DFT results

r2SCAN+rVV10 run on amorphous SiO₂ with 4.1 OH/nm², reaction O-[C3H9Si]* + TaCl5 → O-TaCl4* + [C3H9Si]Cl at a full inhibitor layer of (dimethylamino)trimethylsilane (bound by SiMe3(NMe2) + H* → SiC3H9* + C2H7N; 2.8 per nm²), 1.45 nm² surface unit cell (remark: an unconfirmed saddle; one patch of a glass that a learned potential made; the slab has a lower form) finished: Si–Cl distance of the forming or breaking bond in the activated complex = 3.40 Å, Ta–O distance of the forming or breaking bond in the activated complex = 2.00 Å, Si–O distance of the forming or breaking bond in the activated complex = 2.98 Å, Ta–Cl distance of the forming or breaking bond in the activated complex = 2.38 Å
transition-state theory on CCSD(T)//PBE0-D3(BJ) run on gas-phase reaction MoOBr3 + H2 → Mo(O)HBr2 + HBr (remark: not checked against measurements) finished: log10 of the pseudo-first-order rate constant in s⁻¹ at 100 Pa of co-reactant and 200 °C = -7.4, log10 of the pseudo-first-order rate constant in s⁻¹ at 100 Pa of co-reactant and 300 °C = -5.3, log10 of the pseudo-first-order rate constant in s⁻¹ at 100 Pa of co-reactant and 400 °C = -3.9
scalar-relativistic r2SCAN run on isolated Sn⁰–Ba⁰ atom pair, pair energy minus the sum of the isolated-atom energies, lowest state found (remark: not checked against measurements) finished: interaction energy ΔE_int at 2.4 Å = 0.283 eV, interaction energy ΔE_int at 2.6 Å = -0.907 eV, interaction energy ΔE_int at 2.8 Å = -1.470 eV
B3LYP-D4/C-PCM run on TS1 for Si–Ge cleavage by HF in the SiGe cluster model SiH(SiH₃)₂-GeH₃ in aqueous solution, 3 further explicit waters, etchant at 1 mol/L, associative path; at this point: Si-F forms and 2 H transfers finished: interatomic distance r(Si-Ge) for the bond to the departing group = 2.560 Å, modulus of the imaginary frequency ωi = 424 cm^-1, forming Si–F bond distance = 1.904 Å, forming bond–leaving group bond angle = 176 degrees
DD-r2SCAN run on w-AlN, Cl atom occupying a N lattice site (ClN), energetically preferred configuration in each charge state (remark: not checked against measurements) finished: (2+/+) charge transition level above the VBM = 5.22 eV, pressure coefficient of the (+2/+1) transition level relative to the valence band maximum = 13 meV/GPa, shift per unit pressure of the (+2/+1) trap depth measured from the conduction band edge, EC − ET = 31 meV/GPa
HSE06 run on monoclinic HfO₂, complex formed by a Si atom occupying a Hf lattice site and the O self-interstitial (Si_Hf–Oᵢ), charge -1, spin 1/2, about C1 symmetry, nucleus: O with 1 Si at 1.63 Å and 1 Hf at 2.23 Å, part of the defect, 1.98 Å from the atom with the most spin (remark: this charge is never the stable one) finished: p contribution to the site's PAW-sphere spin magnetisation = 0.405 electrons
r2SCAN run on Al substituting for Co at the B20 CoSi(001)/O-terminated α-quartz SiO₂(0001) coincidence interface, ground-state solute site, one solute per 1.54 nm² of interface, lattice-matched at 8:7 surface cells with a 0° twist, SiO₂ strained by 2.9% and 1.8% (remark: an idealized interface, with no sites tried inside the SiO2; the partner has distorted; the host has moments that may be an artifact; the interface was relaxed in a higher electronic state) finished: closest Al-Co separation at the solute atom = 2.30 Å, closest Al-Si separation at the solute atom = 2.63 Å, closest Al-O separation at the solute atom = 2.93 Å, q_Bader of the Al solute = 2.02 e, V_Vor(Al solute) = 12.8 Å^3
PBEsol ΔSCF on HSE06 geometries run on (001)Si/HfO₂ structure, Si atom (bonded to 1 O at 1.61 Å and 3 Si at 2.35 to 2.40 Å; 0.5 Å into the Si from the interface) in a stack (remark: atoms' shifts narrowly missed their lab check; one small model of the interface; the frozen core made Si's shifts 12% too large in test molecules) finished: Si 2p BE shift (reference: mean Si⁰ peak position inside the Si layer) = 0.61 eV, initial-state ΔBE(Si 2p) vs. mean line in the Si interior = 0.32 eV, final-state (relaxation) component of the Si 2p chemical shift referenced to the mean peak position inside the silicon = 0.29 eV
r2SCAN-D4//ωB97X-D3(BJ) run on vapor-phase conversion of TaBr₅ and SiCl₃ into TaBr₄ and SiBrCl₃ by an abstraction mechanism (remark: the same calculation in ωB97M-V missed its lab check on transition metals' reaction enthalpies; strong spin-orbit coupling is left out) finished: enthalpy change of the reaction at 298 K = -88.8 kJ mol⁻¹
r2SCAN + T-matrix and Boltzmann transport run on 4H-SiC (P6₃mc), Te atom occupying a C lattice site (TeC), 4H structure, k site of the C sublattice, defect charge +2, 1e20 defects per cm³, phonon-carrier scattering excluded, isotropic average (remark: this method missed its lab check on dopants that give free carriers) finished: κ_lat at 300 K with the defects modeled as pure mass disorder = 152 W/m·K
r2SCAN run on MoSi2 (I4/mmm), C11b structure, under a constant hydrostatic tension of 2 GPa, in tension along [100], other stresses relaxed, stress and strain counted from the hydrostatic state finished: volumetric strain at a tensile strain of 1% = 0.7 %, volumetric strain at a tensile strain of 2.5% = 1.6 %, volumetric strain at a tensile strain of 5% = 3.3 %, volumetric strain at a tensile strain of 7.5% = 5.0 %, volumetric strain at a tensile strain of 10% = 6.6 %, volumetric strain at a tensile strain of 12.5% = 8.3 %
binary-encounter-Bethe (BEB) theory on Hartree-Fock orbitals with an ωB97M-V threshold run on gaseous Si(NMe2)3(NEtMe), name: tris(dimethylamino)(ethylmethylamino)silane (remark: not checked against measurements) finished: total EI cross section (50 eV) = 33.5 Å², total EI cross section (70 eV) = 35.9 Å², total EI cross section (100 eV) = 35.2 Å², total EI cross section (200 eV) = 28.1 Å², total EI cross section (500 eV) = 16.5 Å², total EI cross section (1000 eV) = 10.0 Å²